| Crystal | Symmetry | System | Functional | Remark | Result |
|---|---|---|---|---|---|
| cubic diamond (C) | - | substitutional gallium (Ga$_\text{C}$) | r2SCAN with HSE06 band edges | further charges may be stable | number of unpaired electrons in the 0 charge state 1; number of unpaired electrons in the -1 charge state 0.00 |
| triclinic Cu$_{2}$O$_{4}$W | P$\bar{1}$ | sulfur dopant on an oxygen site (S$_\text{O}$), site multiplicity 2, Wyckoff letter i, coordinates 0.13, 0.66, 0.6 | r2SCAN with HSE06 band edges | - | number of unpaired electrons in the +1 charge state 1; number of unpaired electrons in the 0 charge state 0.00 |
| CaO | - | sulfur dopant on an oxygen site (S$_\text{O}$) | r2SCAN with HSE06 band edges | - | number of unpaired electrons in the +1 charge state 1; number of unpaired electrons in the 0 charge state 0.00 |
| SnO | Pmn21 | O vacancy | r2SCAN+rVV10 with HSE06 band edges | further charges may be stable | number of unpaired electrons in the +2 charge state 0.00; number of unpaired electrons in the +1 charge state 1; number of unpaired electrons in the 0 charge state 0.00 |